Computed values

| compound | case | method | remark | result |
|---|---|---|---|---|
| dissociation step H2(a) → 2 H(a) over Mo(321) with a Cp ligand density of 2.4 nm⁻² | cell cross-section 1.67 nm^2 | r2SCAN+rVV10//rev-vdW-DF2 | not checked against measurements; the layer has a lower arrangement that the search missed | reaction energy (each species adsorbed separately) -1.04 eV |
| 4H-SiC | Sc-Si pair (ScSi–SiC), 4H, q = +3, Cs symmetry | HSE06 at r2SCAN's lattice | - | mean distance from Si to 3 C neighbours (for the defect's Si) 1.859 Å |
| bare Rh(111) surface | surface Rh atom (bonded to H and 9 Rh, and to C of the adsorbate; 0.2 Å above the adsorbate-free surface's top heavy atom) beside the adsorbed product of the step OMe* → H2C=O* + H* (earlier: OMe is adsorbed alone), at a coverage of 1.01/nm² | r2SCAN on r2SCAN+rVV10 geometries | the product may have lower forms | Bader charge of Rh (ground state) 0.08 e; Bader charge of Rh (with the core hole, counting its charge) -0.04 e |
| breaking of the Si–N bond in the SiCN model compound Si(CH2SiH3)(OH)2-NHSiH3 by HF combined with HCl under aqueous conditions | with 3 extra water molecules treated explicitly, 1 mol L⁻¹ preassembled etchant, via an associative pathway | PBE0-D3(BJ)/SMD//B3LYP-D4 | this method missed its lab check | Gibbs energy of the reactant complex relative to the separated reactants (25 °C) -2.6 kJ/mol; Gibbs energy of the first transition state relative to the separated reactants (Si-F forms, 25 °C) 29.4 kJ/mol; Gibbs energy of the intermediate relative to the separated reactants (adduct, 25 °C) -9.6 kJ/mol; Gibbs energy of the second transition state relative to the separated reactants (Si-N breaks, 25 °C) -5.0 kJ/mol; Gibbs energy of the product complex relative to the separated reactants (25 °C) -74.8 kJ/mol |
| V_O in a-In-Y-O (In:Y = 5:1) | Fermi level at the conduction band minimum (CBM), statistics over 11 possible electron trap sites | HISS | a learned potential made the glass; not checked against measurements | share of sites whose stable charge is +2 55 %; share of sites whose stable charge is 0 45 % |
| rutile TiO2 with 4 Sb for Ti and 1 Ti vacancy in 16 formula units | lowest arrangement found, stress-free, space group C2/m, the ideal rutile cell's axes a ≤ b, single domain at 0 K and fixed strain | r2SCAN+rVV10 with PBEsol's Born charges and ε∞ | this method missed its lab check; the rutile cell can't hold a distortion that may lower it; functionals disagree over twofold along one direction; undoped rutile TiO2 comes out much too soft | mean static permittivity 81.6; static permittivity along a 89.1; static permittivity along b 95.3; static permittivity along c 60.4 |
| amorphous In-Zn-O with In:Zn = 1:2 | O atom (neighbours Zn at 1.90 Å (which has 4 O), Zn at 1.91 Å (4 O), Zn at 1.92 Å (4 O); 2.16 Å from the defect) at an O vacancy (charge 0; the missing O was bonded to 2 In and 2 Zn; nearest metals Zn at 2.1 Å, Zn at 2.2 Å, In at 2.3 Å, In at 2.6 Å and Zn at 3.3 Å) | r2SCAN ΔSCF | not checked against measurements; a learned potential made the glass | core-level O 1s binding-energy shift (relative to its element's mean in the defect-free film) -0.53 eV |
| Ge(110):H (one H per top Ge atom) after 6.6 nm⁻² of the H is displaced by Br | removal of one surface atom as GeBr2(g), 1.36 nm^2 surface supercell | r2SCAN+rVV10 | not checked against measurements; an upper bound | removal energy (at the easiest site found, with any ligands taken from the surface) 2.85 eV |